Compound & Space group & System & Theory & Remark & Result \\
\hline
beta-silicon carbide & - & Y-for-Si substitution, charge-neutral, 1 unpaired spin & HSE06 (partly with r2SCAN force constants) + T-matrix and Boltzmann transport & the same calculation in r2SCAN missed its lab check; leaves out scattering by the defect's spin or reorientation; may not be converged in the phonon mesh; from a small supercell, whose images affect the defect strongly & k$_L$ (300 K, defect conc. 1e17 cm⁻³) 536 W/m-K; phonon thermal conductivity at 300 K and a defect density of 1 × 10¹⁸ cm⁻³ 502 W/m-K; lattice thermal conductivity at 300 K for a defect concentration of 1 × 10¹⁹ cm⁻³ 384 W/m-K; phononic thermal conductivity at 300 K with 1 × 10²⁰ defects per cubic centimeter 189 W/m-K \\
beta-gallia & C2/m & Ir-for-Ga substitution, oct. Ga site, uncharged, defect conc. 1E20/cm³, direction-averaged & HSE06 (partly with r2SCAN force constants) + T-matrix and Boltzmann transport & the same calculation in r2SCAN missed its lab check & lattice thermal conductivity at 300 K with defect scattering from the mass difference only 13.7 W/m-K; lattice thermal conductivity at 300 K with defect scattering from force-constant changes only 15.6 W/m-K \\
β-silicon nitride & - & Bi-for-Si substitution, defect charge -1, off-center Bi resembling an interstitial next to a vacancy, scattering by free carriers excluded, 1e20 defects per cm³, mean over crystal directions & HSE06 (partly with r2SCAN force constants) + T-matrix and Boltzmann transport & the same calculation in r2SCAN missed its lab check on dopants that give free carriers; this method makes the pure crystal's conductivity far too high & lattice thermal conductivity at 300 K with defect scattering from the mass difference only 64.9 W/m-K \\
m-hafnium dioxide & - & P-for-O substitution, 3-fold O site, q = +1, relaxed to an off-site P_i–V_O-like geometry, no phonon–carrier scattering, defect density 1e20 cm⁻³, isotropic average & r2SCAN + T-matrix and Boltzmann transport & this method missed its lab check on dopants that give free carriers; the host's anharmonic force constants fit less well than usual & lattice thermal conductivity at 300 K with defect scattering from the mass difference only 12.9 W/m-K \\
indium(III) arsenide & - & Mo-for-In substitution, 1 × 10^20 defects per cm^3, each with charge +1 and 2 unpaired electrons, no phonon scattering by free carriers & r2SCAN + T-matrix and Boltzmann transport & this method missed its lab check on dopants that give free carriers; the defect's scattering is probably a little low; leaves out scattering by the defect's spin or reorientation; the host's gap nearly or wholly closes in this functional & lattice thermal conductivity at 300 K with defect scattering from force-constant changes only 18.8 W/m-K \\
rutile germanium oxide & - & C-for-O substitution, defect charge -1, spin moment 1 μ$_B$, n$_{def}$ = 1×10²⁰ cm⁻³, scattering by free carriers excluded, direction-averaged & HSE06 (partly with r2SCAN force constants) + T-matrix and Boltzmann transport & the same calculation in r2SCAN missed its lab check on dopants that give free carriers; the defect's scattering is probably a little low; leaves out scattering by the defect's spin or reorientation & lattice thermal conductivity at 300 K with defect scattering from force-constant changes only 48.2 W/m-K \\
germanium & - & substitutional Cr impurity, neutral defect with 2 unpaired electrons, concentration 1 × 10²⁰ cm⁻³ & PBEsol (partly with r2SCAN force constants) + T-matrix and Boltzmann transport & the same calculation in r2SCAN missed its lab check; leaves out scattering by the defect's spin or reorientation; from a small supercell, whose images affect the defect strongly; the host's gap nearly or wholly closes in this functional; sensitive to a small gap between the defect's levels & phonon thermal conductivity k$_{ph}$ at 300 K for a Casimir length of 20 nm 5.66 W/m-K; phonon thermal conductivity k$_{ph}$ at 300 K for a Casimir length of 100 nm 10.3 W/m-K; phonon thermal conductivity k$_{ph}$ at 300 K for a Casimir length of 1000 nm 16.9 W/m-K \\
magnesia & - & As interstitial, charge state -1, free-carrier scattering neglected, defect concentration 1 × 10²⁰ cm⁻³ & r2SCAN + T-matrix and Boltzmann transport & this method missed its lab check on dopants that give free carriers; the defect's scattering is probably a little low & phonon thermal conductivity k$_{ph}$ at 300 K for a Casimir length of 20 nm 12.9 W/m-K; phonon thermal conductivity k$_{ph}$ at 300 K for a Casimir length of 100 nm 17.8 W/m-K; phonon thermal conductivity k$_{ph}$ at 300 K for a Casimir length of 1000 nm 22.3 W/m-K \\
sapphire (aluminium oxide) & - & Fe interstitial, 1 × 10^20 defects per cm^3, each with charge +1 and 3 unpaired electrons, no scattering by free carriers, mean over crystal directions & HSE06 (partly with r2SCAN force constants) + T-matrix and Boltzmann transport & the same calculation in r2SCAN missed its lab check on dopants that give free carriers; the defect's scattering is probably a little low; leaves out scattering by the defect's spin or reorientation & phonon thermal conductivity k$_{ph}$ at 300 K for a Casimir length of 20 nm 10.2 W/m-K; phonon thermal conductivity k$_{ph}$ at 300 K for a Casimir length of 100 nm 15.4 W/m-K; phonon thermal conductivity k$_{ph}$ at 300 K for a Casimir length of 1000 nm 22.2 W/m-K \\
gallium(III) nitride & - & Re-for-Ga substitution, 1 × 10^20 defects per cm^3, each with charge +2 and 2 unpaired electrons, no phonon scattering by free carriers & PBEsol (partly with r2SCAN force constants) + T-matrix and Boltzmann transport & the same calculation in r2SCAN missed its lab check on dopants that give free carriers; the defect's scattering is probably a little low; leaves out scattering by the defect's spin or reorientation; from a small supercell, whose images affect the defect strongly & κ$_{lat}$ perpendicular to c at 300 K 85.3 W/m-K; κ$_L$ ∥ c at 300 K 79.0 W/m-K \\
gallium antimonide & - & H interstitial, charge state -1, free-carrier scattering neglected, defect concentration 1 × 10²⁰ cm⁻³ & r2SCAN + T-matrix and Boltzmann transport & this method missed its lab check on dopants that give free carriers; the defect's scattering is probably a little low & LTC at 300 K with the defect modelled as massless and altering only the interatomic force constants 18.1 W/m-K \\
gallium(III) arsenide & - & Zn interstitial, q = +1, 1 unpaired spin, without phonon-carrier scattering & PBEsol (partly with r2SCAN force constants) + T-matrix and Boltzmann transport & the same calculation in r2SCAN missed its lab check on dopants that give free carriers; the defect's scattering is probably a little low; leaves out scattering by the defect's spin or reorientation; from a small supercell, whose images affect the defect strongly & k$_L$ (300 K, defect conc. 1e17 cm⁻³) 35.9 W/m-K; phonon thermal conductivity at 300 K and a defect density of 1 × 10¹⁸ cm⁻³ 35.5 W/m-K; lattice thermal conductivity at 300 K for a defect concentration of 1 × 10¹⁹ cm⁻³ 32.4 W/m-K; phononic thermal conductivity at 300 K with 1 × 10²⁰ defects per cubic centimeter 21.8 W/m-K; phonon thermal conductivity at 300 K and a defect density of 1 × 10²¹ cm⁻³ 9.71 W/m-K \\
zinc(II) selenide & - & Ge-for-Zn substitution, charge state +2, free-carrier scattering neglected, defect concentration 1 × 10²⁰ cm⁻³ & PBEsol (partly with r2SCAN force constants) + T-matrix and Boltzmann transport & the same calculation in r2SCAN missed its lab check on dopants that give free carriers; the defect's scattering is probably a little low; the change in the bonds probably reaches beyond the atoms calculated & phonon thermal conductivity k$_{ph}$ at 300 K for a Casimir length of 20 nm 3.25 W/m-K; phonon thermal conductivity k$_{ph}$ at 300 K for a Casimir length of 100 nm 6.36 W/m-K; phonon thermal conductivity k$_{ph}$ at 300 K for a Casimir length of 1000 nm 11.4 W/m-K \\
wurtzite BeO & P63mc & interstitial As, charge +3, no free-carrier scattering, 1e20 defects/cm³, averaged over directions & r2SCAN + T-matrix and Boltzmann transport & this method missed its lab check on dopants that give free carriers; the defect's scattering is probably a little low & LTC at 300 K with the defect modelled as massless and altering only the interatomic force constants 117 W/m-K \\
indium(III) phosphide & - & Ni interstitial, charge state +1, 1 unpaired electron, free-carrier scattering neglected, defect concentration 1 × 10²⁰ cm⁻³ & r2SCAN + T-matrix and Boltzmann transport & this method missed its lab check on dopants that give free carriers; the defect's scattering is probably a little low; leaves out scattering by the defect's spin or reorientation & phonon thermal conductivity k$_{ph}$ at 300 K for a Casimir length of 20 nm 3.70 W/m-K; phonon thermal conductivity k$_{ph}$ at 300 K for a Casimir length of 100 nm 7.80 W/m-K; phonon thermal conductivity k$_{ph}$ at 300 K for a Casimir length of 1000 nm 15.0 W/m-K \\
silicon & - & substitutional I impurity, charge state +2, 1 unpaired electron, free-carrier scattering neglected, defect concentration 1 × 10²⁰ cm⁻³ & HSE06 (partly with r2SCAN force constants) + T-matrix and Boltzmann transport & the same calculation in r2SCAN missed its lab check on dopants that give free carriers; leaves out scattering by the defect's spin or reorientation; from a small supercell, whose images affect the defect strongly & phonon thermal conductivity k$_{ph}$ at 300 K for a Casimir length of 20 nm 12.6 W/m-K; phonon thermal conductivity k$_{ph}$ at 300 K for a Casimir length of 100 nm 21.8 W/m-K; phonon thermal conductivity k$_{ph}$ at 300 K for a Casimir length of 1000 nm 30.1 W/m-K \\
indium(III) nitride & - & W-for-In substitution, defects of charge +3 at 1×10²⁰ cm⁻³, no scattering by free electrons or holes, mean over crystal directions & PBEsol (partly with r2SCAN force constants) + T-matrix and Boltzmann transport & the same calculation in r2SCAN missed its lab check on dopants that give free carriers; from a small supercell, whose images affect the defect strongly; the host's gap nearly or wholly closes in this functional & lattice thermal conductivity at 300 K with defect scattering from the mass difference only 77.8 W/m-K \\
bixbyite indium sesquioxide & - & B-for-In substitution, B_In with charge +2, C2 host site, relaxed off-site configuration, phonon scattering by free carriers ignored & HSE06 (partly with r2SCAN force constants) + T-matrix and Boltzmann transport & the same calculation in r2SCAN missed its lab check on dopants that give free carriers; the defect's scattering is probably a little low & k$_L$ (300 K, defect conc. 1e17 cm⁻³) 12.7 W/m-K; phonon thermal conductivity at 300 K and a defect density of 1 × 10¹⁸ cm⁻³ 12.7 W/m-K; lattice thermal conductivity at 300 K for a defect concentration of 1 × 10¹⁹ cm⁻³ 12.2 W/m-K; phononic thermal conductivity at 300 K with 1 × 10²⁰ defects per cubic centimeter 9.40 W/m-K \\
monoclinic zirconium oxide & P2$_1$/c & Ge-for-Zr substitution, uncharged defects at 1E20/cm3, mean over crystal directions & r2SCAN + T-matrix and Boltzmann transport & this method missed its lab check; the host's anharmonic force constants fit less well than usual & lattice thermal conductivity at 300 K with defect scattering from the mass difference only 10.7 W/m-K; lattice thermal conductivity at 300 K with defect scattering from force-constant changes only 9.35 W/m-K \\
diamond (carbon) & - & substitutional Se impurity, q = +1, 1 unpaired spin, without phonon-carrier scattering & PBEsol (partly with r2SCAN force constants) + T-matrix and Boltzmann transport & the same calculation in r2SCAN missed its lab check on dopants that give free carriers; leaves out scattering by the defect's spin or reorientation; from a small supercell, whose images affect the defect strongly & k$_L$ (300 K, defect conc. 1e17 cm⁻³) 2270 W/m-K; phonon thermal conductivity at 300 K and a defect density of 1 × 10¹⁸ cm⁻³ 2030 W/m-K; lattice thermal conductivity at 300 K for a defect concentration of 1 × 10¹⁹ cm⁻³ 1180 W/m-K; phononic thermal conductivity at 300 K with 1 × 10²⁰ defects per cubic centimeter 333 W/m-K \\
B3 aluminium phosphide & - & Sn-for-P substitution, 1 × 10^20 defects per cm^3, each with charge +1 and 2 unpaired electrons, no phonon scattering by free carriers & r2SCAN + T-matrix and Boltzmann transport & this method missed its lab check on dopants that give free carriers; leaves out scattering by the defect's spin or reorientation; rough, as its electronic state depends on the k-points & lattice thermal conductivity at 300 K with defect scattering from the mass difference only 47.7 W/m-K \\
zinc telluride & - & N-for-Te substitution, charge state -1, free-carrier scattering neglected, defect concentration 1 × 10²⁰ cm⁻³ & HSE06 (partly with r2SCAN force constants) + T-matrix and Boltzmann transport & the same calculation in r2SCAN missed its lab check on dopants that give free carriers; the defect's scattering is probably a little low & lattice thermal conductivity at 300 K with defect scattering from force-constant changes only 13.1 W/m-K \\
zinc(II) oxide & - & As interstitial, charge state +3, free-carrier scattering neglected, defect concentration 1 × 10²⁰ cm⁻³ & r2SCAN + T-matrix and Boltzmann transport & this method missed its lab check on dopants that give free carriers; the defect's scattering is probably a little low; its structure depends on the supercell's size & κ$_{lat}$ perpendicular to c at 300 K 20.7 W/m-K; κ$_L$ ∥ c at 300 K 20.1 W/m-K \\
aluminum nitride & - & Si-for-N substitution, 1 × 10^20 defects per cm^3, each with charge +1 and 2 unpaired electrons, no phonon scattering by free carriers & r2SCAN + T-matrix and Boltzmann transport & this method missed its lab check on dopants that give free carriers; the defect's scattering is probably a little low; leaves out scattering by the defect's spin or reorientation & κ$_{lat}$ perpendicular to c at 300 K 88.8 W/m-K; κ$_L$ ∥ c at 300 K 97.9 W/m-K \\
ZnInGaO4 & R3m & V on Zn's site, ordered model, charge +1, 2 unpaired electrons, no free-carrier scattering, 1e20 defects/cm³, averaged over directions & HSE06 (partly with r2SCAN force constants) + T-matrix and Boltzmann transport & the same calculation in r2SCAN missed its lab check on dopants that give free carriers; the defect's scattering is probably a little low; leaves out scattering by the defect's spin or reorientation; the real, disordered material conducts heat much less well & phonon thermal conductivity k$_{ph}$ at 300 K for a Casimir length of 20 nm 5.54 W/m-K; phonon thermal conductivity k$_{ph}$ at 300 K for a Casimir length of 100 nm 9.96 W/m-K; phonon thermal conductivity k$_{ph}$ at 300 K for a Casimir length of 1000 nm 16.8 W/m-K \\
gallium(III) phosphide & - & Cr-for-Ga substitution, 1 × 10^20 defects per cm^3, each with charge -1 and 4 unpaired electrons, no phonon scattering by free carriers & HSE06 (partly with r2SCAN force constants) + T-matrix and Boltzmann transport & the same calculation in r2SCAN missed its lab check on dopants that give free carriers; the defect's scattering is probably a little low; leaves out scattering by the defect's spin or reorientation; rough, as its electronic state depends on the k-points & lattice thermal conductivity at 300 K with defect scattering from force-constant changes only 29.6 W/m-K \\
zinc-blende GeSi & F-43m & Cr interstitial, modeled as ordered, net defect charge +1 e, N↑ − N↓ = 5, scattering by free carriers omitted & HSE06 (partly with r2SCAN force constants) + T-matrix and Boltzmann transport & the same calculation in r2SCAN missed its lab check on dopants that give free carriers; leaves out scattering by the defect's spin or reorientation; the real, disordered material conducts heat much less well & k$_L$ (300 K, defect conc. 1e17 cm⁻³) 133 W/m-K; phonon thermal conductivity at 300 K and a defect density of 1 × 10¹⁸ cm⁻³ 130 W/m-K; lattice thermal conductivity at 300 K for a defect concentration of 1 × 10¹⁹ cm⁻³ 114 W/m-K; phononic thermal conductivity at 300 K with 1 × 10²⁰ defects per cubic centimeter 65.8 W/m-K; phonon thermal conductivity at 300 K and a defect density of 1 × 10²¹ cm⁻³ 26.7 W/m-K \\